DFT results

Task: estimate the PBEsol result for AlCu$_7$Ni$_6$ (Amm2, No. 38).
Answer: D(E) averaged from about 0.4 eV below to about 0.4 eV above E$_F$ 0.939 states/eV per atom, spin polarisation of the electronic states near the Fermi level -7.65 % and highest spin magnetic moment among all atomic sites 0.220 μ_B

Task: estimate the r2SCAN+SOC result for a neutral Zn antisite on the Cu site in ZnCuHf (P$\bar{6}$m2, No. 187) (36-atom supercell).
Answer: D(E) averaged from about 0.4 eV below to about 0.4 eV above E$_F$ 0.684 states/eV per atom

Q: What does HSE06 give for Al$_2$LaSi$_2$ (P$\bar{3}$m1, No. 164)?
A: The D(E) averaged from about 0.4 eV below to about 0.4 eV above E$_F$ is 0.284 states/eV per atom.

Q: What does OFR2 give for a neutral missing manganese atom (VMn) in Ca1 Mn1 Ni1 P2 (#119) (25-atom supercell)?
A: The D(E) averaged from about 0.4 eV below to about 0.4 eV above E$_F$ is 0.526 states/eV per atom.

Task: estimate the PBEsol result for Cu substituting for Co in Co$_3$MnHf$_2$ (R$\bar{3}$m, No. 166) (1 of 12 replaced).
Answer: D(E) averaged from about 0.4 eV below to about 0.4 eV above E$_F$ 1.079 states/eV per atom, spin polarisation of the electronic states near the Fermi level -1.24 %, total magnetic moment per cell 11.29 μ_B and highest spin magnetic moment among all atomic sites 1.975 μ_B

Q: What does PBEsol give for Bi substituting for Si (next to 5 Si, 4 Ta and 1 W) in WTaSi$_4$ (C2/m, No. 12) (1 of 24 replaced)?
A: The D(E) averaged from about 0.4 eV below to about 0.4 eV above E$_F$ is 0.249 states/eV per atom.

Q: What does AM05 give for La$_8$As$_5$P (I$\bar{4}$, No. 82)?
A: The D(E) averaged from about 0.4 eV below to about 0.4 eV above E$_F$ is 0.859 states/eV per atom.

Task: estimate the r2SCAN+SOC result for LaIrSn (P31m).
Answer: D(E) averaged from about 0.4 eV below to about 0.4 eV above E$_F$ 0.544 states/eV per atom

Task: estimate the TPSS result for orthorhombic Mo$_2$C.
Answer: D(E) averaged from about 0.4 eV below to about 0.4 eV above E$_F$ 0.569 states/eV per atom

Q: What does r2SCAN give for RuHf$_2$Si$_2$ (C2/m, No. 12)?
A: The D(E) averaged from about 0.4 eV below to about 0.4 eV above E$_F$ is 0.439 states/eV per atom.

Task: estimate the r2SCAN+SOC result for NbPd2Al (P4/mmm).
Answer: D(E) averaged from about 0.4 eV below to about 0.4 eV above E$_F$ 0.585 states/eV per atom

Q: What does LDA give for W substituting for Ti (11-fold site) in SnTi$_2$ (P6$_3$/mmc, No. 194) (1 of 24 replaced)?
A: The D(E) averaged from about 0.4 eV below to about 0.4 eV above E$_F$ is 1.014 states/eV per atom.

Task: estimate the HSEsol result for B2 AlRu (Pm$\bar{3}$m, No. 221) (remark: doubtful).
Answer: D(E) averaged from about 0.4 eV below to about 0.4 eV above E$_F$ 0.599 states/eV per atom

Task: estimate the SOGGA result for a neutral Ag antisite on the In site in InAgNi$_4$ (F$\bar{4}$3m, No. 216) (24-atom supercell).
Answer: D(E) averaged from about 0.4 eV below to about 0.4 eV above E$_F$ 1.079 states/eV per atom, spin polarisation of the electronic states near the Fermi level -6.98 % and highest spin magnetic moment among all atomic sites 0.093 μ_B

Task: estimate the vdW-DF2 result for Al substituting for Zn in Zn$_2$Ti$_3$O (P4$_1$32, No. 213) (1 of 8 replaced).
Answer: D(E) averaged from about 0.4 eV below to about 0.4 eV above E$_F$ 0.848 states/eV per atom

Task: estimate the HSE06 result for BiAlS$_2$ (C2/m, No. 12) (remark: doubtful).
Answer: D(E) averaged from about 0.4 eV below to about 0.4 eV above E$_F$ 0.119 states/eV per atom